When gaseous C2F3Cl (name: chlorotrifluoroethylene) is calculated with ωB97M-V//ωB97X-D3(BJ), the cation relaxation energy (E_relaxed − E_neutral geometry) is -0.47 eV. We ran ωB97M-V//ωB97X-D3(BJ) on gaseous ZrMeCl (name: chloro(methyl)zirconium) (remark: a ground state's spin is unsure; not a one-electron transition, so may not be a spectrum's first strong band) and found that its cation relaxation energy (E_relaxed − E_neutral geometry) is -0.23 eV.